compound	space group	case	method	remark	ΔE_sub [eV]
A15 V3Sn	Pm-3n	Ag substituting for V, 1 in 24	r2SCAN+SOC	-	0.90
tetragonal BeCN2	I-4m2	boron at the carbon position, 1-in-9 replacement	PET-OMAD-S (machine-learned potential)	-	0.22
orthorhombic Y2Pd5Cu5	Pmmm	cadmium at the palladium position (next to 4 Cu, 5 Pd and 3 Y), 1-in-10 replacement	PBEsol	-	0.77
orthorhombic Mg3V2O8	Cmce	iridium at the vanadium position, 1-in-4 replacement	LDA	doubtful: it includes the strain energy of another functional's geometry	9.02